{"formula": "Bi1 O4 Sb1", "sg": "Cmmm", "case": "+1.6% (001) biaxial strain, out-of-plane dimension fixed", "xc": "DFT (PBEsol)", "mean distance to the nearest neighbour [Å]": 2.073, "shortest distance from Bi to its first shell of neighbours [Å]": 2.321, "longest distance from Bi to its first shell of neighbours [Å]": 2.436}
{"formula": "Cd2 Se3 Sn2 Te1", "sg": "P4/mmm", "case": "cell parameters taken from Sn2Ge2Se3Te", "xc": "r2SCAN meta-GGA", "mean distance to the nearest neighbour [Å]": 2.956, "mean distance from the Cd site to its 6 nearest neighbours [Å]": 2.966}
{"formula": "Mo3 Nb3 Ti2", "sg": "Pmm2", "case": "+2.4% (010) biaxial strain, out-of-plane dimension fixed", "xc": "r2SCAN meta-GGA", "mean distance to the nearest neighbour [Å]": 2.791, "shortest distance from Nb to its first shell of neighbours [Å]": 2.760, "longest distance from Nb to its first shell of neighbours [Å]": 3.468}
{"formula": "ordered W0.5Mo0.5Te2", "sg": "P21/m", "case": "uniaxially strained by -3.6% along [010], zero transverse strain", "xc": "r2SCAN+D3(BJ)", "mean distance to the nearest neighbour [Å]": 2.723, "shortest distance from Mo to its first shell of neighbours [Å]": 2.683, "longest distance from Mo to its first shell of neighbours [Å]": 2.850}